Calculated properties

Calculations on an O atom (bonded to 1 In, 2 Ga and 1 Zn at 1.90 to 2.32 Å) in amorphous InGaZnO4 (a-InGaZnO4) (sample 4, generated by quenching, no defect introduced) with r2SCAN with semicore states (remark: such values missed their lab check; a learned potential made the glass) yield a quadrupole coupling C_Q of ¹⁷O of 2.99 MHz.

With PBEsol on rescaled r2SCAN geometries (VASP), we obtain for interstitial He at the coherent twin boundary on (111) in Si [Fd-3m] (charge 0, relative to its lowest site in the bulk) (remark: not checked against measurements) a site energy (0.0 Å from the fault's middle, beside 6 Si) of -0.300 eV.

With HSE06 (relaxed in HSE06), we obtain for O interstitial in amorphous In-Ga-Zn-O (In:Ga:Zn = 2:1:1) (at a site where it rests at charge 0 as a peroxide ion, with O bonded to In at 2.25 Å, In at 2.27 Å, In at 2.28 Å, and O bonded to In at 2.15 Å, In at 2.59 Å, Fermi level at the conduction band minimum, against ½O2) (remark: a learned potential made the glass; not checked against measurements, and a related check on crystals missed; one site in one model; a lower form of another sort isn't counted) a formation energy (charge -1) of 0.09 eV.

Calculations on one NO molecule in P-doped amorphous SiO2 (PSG) with eight Si atoms for every P atom (simulation cell Si32P4O74) (passing through a ring of 9 Si, 1 P and 10 O at one periodic cell's bottleneck, centred 1.48 Å from the nearest atom of the undisturbed structure, closest contact 2.53 Å between N of the gas and O of the glass) with r2SCAN+rVV10 (remark: the glass is a bond-switching model; the search can miss sites where the gas takes an electron or reacts) yield a length of the hop over the barrier of 2.4 Å, a largest net move of an atom of the glass in the hop over the barrier of 0.5 Å, a barrier of that single hop from its shallower side (at coarser settings) of 0.01 eV and a barrier of that single hop from its deeper side (at coarser settings) of 0.22 eV.

Calculations on the reaction H* + H* → H2(g) (recombinative desorption) at the two atoms of the upper terrace's last dimer (Si-H and Ge-H) on otherwise clean Si(001)-2×1 with rebonded SB steps (4.73 nm² cell) with HSE06-D3(BJ)//r2SCAN+rVV10 (remark: not checked against measurements; a structure isn't fully relaxed; includes a rearrangement after desorption; its electronic state is in doubt; other bonds change too; the steps were kept buckled, though a level form with spins is lower in some methods) yield a desorption energy of the gaseous product of -0.14 eV.

Calculations on polar orthorhombic (Pca21) Hf0.5Zr0.5O2 with Sc on 6.25% of the cation sites and compensating vacancies on 1.56% of the O sites ((001) film, biaxial strain ε = -2%, one quasi-random cation arrangement in a Hf15Zr15Sc2O63 cell) with DFT-LDA (remark: not checked against measurements) yield a calculated band gap (counting any defect levels) of 3.44 eV.

With B2GP-PLYP-D3(BJ)//ωB97X-D3(BJ), we obtain for the gas-phase ion-pair formation e⁻ + Hf(NMe2)3(OH) → Hf(NMe2)3⁺ + OH⁻ + e⁻ (remark: not checked against measurements) a thermochemical threshold energy at 0 K of 9.25 eV.

With HSE06 on r2SCAN geometries, we obtain for an H on metal at interstitial H (charge -1) in amorphous In-Zn mixed oxide with a molar In-to-Zn ratio of 1:2 (remark: such values missed their lab check, which had only other elements; a learned potential made the glass; some sites may ionize in a larger cell; some sites aren't minima in HSE06; some sites include a lasting rearrangement of the glass; most sites probably have a lower form) a size of the quadrupole coupling C_Q of ²H (mean over 8 sites) of 0.058 MHz, a size of the quadrupole coupling C_Q of ²H (lowest of 8 sites) of 0.033 MHz, a size of the quadrupole coupling C_Q of ²H (highest of 8 sites) of 0.080 MHz and a scatter (1σ) of the size of the quadrupole coupling C_Q of ²H (over 8 sites) of 0.015 MHz.